DFT results

Compound; System; Theory; Remark; Result
pristine W(110); "surface W atom (bonded to 10 W, and to N and Ti of the adsorbate; 0.1 Å above the adsorbate-free surface's top heavy atom) beside the adsorbed product of the step Ti(NMe2)3* → Ti(NMe2)2* + NMe2* (earlier: Ti(NMe2)4 dissociates at its bond to NMe2), adsorbate coverage of 0.88 per nm²"; r2SCAN ΔSCF on r2SCAN+rVV10 geometries; "its lab check passed, but had no case like this; the product may have lower forms"; "W 4f7/2 core-level binding energy relative to EF (calibrated against one experimental peak) 31.27 eV; W 4f7/2 BE shift from the substrate signal -0.12 eV; W 4f7/2 XPS shift due to initial-state effects, measured from the substrate's own peak 0.03 eV; W 4f7/2 final-state shift vs. the substrate line -0.15 eV"
pristine Rh(111); W atom (bonded to 6 Cl, and to Rh of the surface) of intact adsorbed WCl6, adsorbate coverage of 1.01 per nm²; PBEsol ΔSCF on r2SCAN+rVV10 geometries; "its lab check passed, but had no case like this; its calibration, in a metal, may not carry over; at best metastable, as a reacted form is lower; less sure for a transition metal in a compound"; W 4f7/2 core-level binding energy relative to EF (calibrated against one experimental peak) 32.43 eV
O-precovered Ru(0001) (0.25 ML, hcp sites, 2×2); "W atom (in F5W; bonded to 5 F, and to O of the surface) of the adsorbed product of the step WF6 → WF5* + F*, adsorbate coverage of 0.99 per nm²"; PBEsol ΔSCF on r2SCAN+rVV10 geometries; "its lab check passed, but had no case like this; its calibration, in a metal, may not carry over; the product may have lower forms; less sure for a transition metal in a compound"; W 4f7/2 core-level binding energy relative to EF (calibrated against one experimental peak) 34.25 eV
metal-insulator-metal structure with W(110) electrodes and an amorphous Al2O3 dielectric; "W atom (bonded to 1 O at 2.16 Å, 8 W at 2.62 to 3.22 Å and 1 Al at 3.06 Å; in the electrode's outer plane) in a stack"; PBEsol ΔSCF on r2SCAN geometries; "atoms' shifts narrowly missed their lab check; one small model of the interface; the stack has a lower, rebuilt form"; "Fermi-level-referenced W 4f7/2 binding energy (calibrated with one measured line) 31.19 eV; EB(W 4f) − mean EB(W 4f, electrode interior) 0.05 eV; initial-state contribution to the W 4f core-level shift relative to the mean line inside the electrode 0.17 eV; final-state contribution to the W 4f core-level shift relative to the mean line inside the electrode -0.12 eV"
(NH2 + H)/AlN(10-10) (one Al-NH2 bond per top Al, one N-H bond per top N); "W atom (in F5W; bonded to 5 F, and to 2 N of the surface) of reacted WF6 (split into F5H2NW (with NH2 from the slab, on N) and F (on Al)), adsorbate coverage of 1.08 per nm²"; HSE06 ΔSCF on r2SCAN+rVV10 geometries; "its lab check passed, but had no case like this; its calibration, in a metal, may not carry over; other products may be lower; less sure, as electrons probably drifted into a level that the hole pulls down; functionals disagree widely; less sure for a transition metal in a compound"; W 4f7/2 binding energy (referenced to the vacuum level of the adsorbate-free surface, calibrated to one measured line) 41.42 eV
(OH + H)/GaAs(110) (one Ga-OH bond per top Ga, one As-H bond per top As); "W atom (in F5W; bonded to 5 F, and to O of the surface) of the adsorbed product of the step O-H* + WF6 → O-WF5* + HF, adsorbate coverage of 0.74 per nm²"; PBEsol ΔSCF on r2SCAN+rVV10 geometries; "its lab check passed, but had no case like this; the surface is metastable, as it has a lower form; its calibration, in a metal, may not carry over; the product may have lower forms; less sure, as electrons probably drifted into a level that the hole pulls down; functionals disagree widely; less sure for a transition metal in a compound"; W 4f7/2 binding energy (referenced to the vacuum level of the adsorbate-free surface, calibrated to one measured line) 40.54 eV
α-cristobalite SiO2(101) with 4.9 single silanols per nm²; "W atom (in F4H3N2W; bonded to 4 F and 2 N, and to O of the surface) of the adsorbed product of the step O-WF5* + N2H4 → O-WF4(NHNH2)* + HF (earlier: WF6 binds at O-H and loses F as HF), coverage 0.61 per nm²"; HSE06 ΔSCF on r2SCAN+rVV10 geometries; "its lab check passed, but had no case like this; its calibration, in a metal, may not carry over; the product may have lower forms; less sure, as electrons probably drifted into a level that the hole pulls down; functionals disagree widely; less sure for a transition metal in a compound"; W 4f7/2 binding energy (referenced to the vacuum level of the adsorbate-free surface, calibrated to one measured line) 42.97 eV
pristine Al(111); "W atom (in C4O4W; bonded to 4 C, and to 4 Al of the surface) of the adsorbed product of the step W(CO)5* → W(CO)4* + CO* (earlier: W(CO)6 dissociates at its bond to CO), adsorbate coverage of 0.91 per nm²"; PBEsol ΔSCF on r2SCAN+rVV10 geometries; "its lab check passed, but had no case like this; its calibration, in a metal, may not carry over; the product may have lower forms; less sure for a transition metal in a compound"; W 4f7/2 core-level binding energy relative to EF (calibrated against one experimental peak) 31.11 eV